LDA on r2SCAN+rVV10 geometries run on parallel-plate capacitor of wurtzite-type Al0.86B0.14N(0001) with both Cu(111) plates grounded, 8 cation planes thick, ordered alloy with zigzag chains of the rarer cation, fcc Cu strained to fit the film, abrupt single-domain model (remark: the same calculation in HSE06 missed its lab check; the electrode is strained by up to 6.1%) finished: conduction-band offset from the electrode Fermi level (P away from the interface) = 3.31 eV, electron barrier height for polarization directed toward the interface = 2.71 eV, p-type Schottky barrier with polarisation pointing away from the interface = 1.22 eV, φBp at the interface where P points from the film into the electrode = 1.82 eV
RPBE//rev-vdW-DF2 run on the reaction Ti(CH3CH(CH3)O)2N* → Ti(CH3CH(CH3)O)N* + CH3CH(CH3)O* on N/Ti-terminated TiN(100) (remark: this method puts whole depositions too far uphill) finished: reaction energy for separately adsorbed reactants and products = 1.21 eV